Calculated properties

When the aqueous reaction HF + In(OH)2(NHInF2(H2O))(H2O) → In(OH)2(NH2)(H2O) + InF3(H2O) (undissociated molecules at 1 mol/L in pure water, no explicit solvent) is calculated with r²SCAN-D4/SMD//B3LYP-D4 (remark: checked against only a few measurements; the continuum hydrates HF too weakly), the Gibbs free energy of reaction at 25 °C is -21.6 kJ/mol.